Simulation summary

hybrid DFT (HSE06) gives AgZr2Sn (space group I4/mmm) a calculated band gap of 0.0 eV. DFT-PBEsol predicts that NiZn8 (space group I4/mmm) has a calculated band gap of 0.0 eV. DFT (LDA) predicts that orthorhombic Pt3KCsSe4 (space group Fmm2, orthorhombic) has a calculated band gap of 1.1 eV. DFT (r2SCAN) predicts that rhombohedral LaSrNO (space group R3m, rhombohedral) has a calculated band gap of 2.0 eV.